Simulation summary

GeSiSn (P-3m1)
functional: AM05
volume per atom: 25.7 Å³/atom